Computed values

With r2SCAN+rVV10, we obtain for Rb2NaNbTe4 in I-42m, tetragonal a distance to the convex hull of 35 meV atom⁻¹, an E_coh per atom of 3.35 eV atom⁻¹, a mass density of 4.41 g/cc and an energy of formation including the spin-orbit interaction of -0.900 eV atom⁻¹.
With r2SCAN+rVV10, we obtain for In2Te3 in P61, hexagonal a distance to the convex hull of 25 meV atom⁻¹, an E_coh per atom of 2.96 eV atom⁻¹, a mass density of 5.66 g/cc and an energy of formation including the spin-orbit interaction of -0.391 eV atom⁻¹. When In2Te3 (F-43m) is measured, the cohesive energy is 2.72 eV per atom (heats of formation) and the formation enthalpy is -47 kcal/mol (298 K). When In2Te3 (sphalerite, F-43m) is measured, the density is 5.8 g/cm³ (high-temperature form).